First-principles data

At the r2SCAN level, a Ga atom (with a share of the trapped electrons; neighbours O at 1.88, 1.90 and 1.92 Å; nearest metal Ga at 2.65 Å; 3.6 Å from the defect) at an O vacancy holding one H (charge -1; as H on metal; the missing O was bonded to 1 In and 2 Zn; nearest metals Zn at 1.9 Å, In at 2.2 Å, Zn at 2.4 Å, Ga at 3.0 Å and Zn at 3.5 Å) in amorphous-phase InGaZnO<sub>4</sub> (remark: a learned potential made the glass; metals trap two of the electrons, and in HSE06 such forms are almost never as stable as charge +1) shows a number of s electrons gained within the atom's sphere on introducing the defect of 0.12.